First-principles data

Within r2SCAN meta-GGA, orthorhombic Ba₂Sc₂O₅ in Pbam is found to have a r2SCAN gap without SOC of 3.13 eV.